First-principles data

RPBE//r²SCAN+rVV10 gives the reaction O-H* + SiCl4 + NH3 → O-SiCl3* + NH3·HCl (first ligand exchange) on α-cristobalite SiO2(101) surface with 4.9 single silanol groups/nm² (cell area 1.63 nm²) (remark: not checked against measurements) a co-adsorption energy of both molecules before reaction (negative if bound) of -0.15 eV and a reaction energy (from the separated reactants to the adsorbed products, before desorption) of -0.63 eV.
HSE06-D3(BJ)//r²SCAN+rVV10 with a ωB97M-V cluster correction predicts that the etch step (*N)2(*NH)SiCl + HF(g) + HF(g) → (*N)(*NH)SiClF + *NH + HF(g) (HF breaking the Si-N back bond (to *N), with a second HF as the proton's relay) on β-Si3N4(0001) with 6.0 Cl and 6.0 NH per nm² (1.50 nm² cell) (remark: not checked against measurements) has a co-adsorption energy of both molecules before reaction (negative if bound) of -0.51 eV, a reaction energy (from the separated reactants to the separated products) of 0.39 eV and a reaction energy (from the separated reactants to the adsorbed products, before desorption) of 0.18 eV.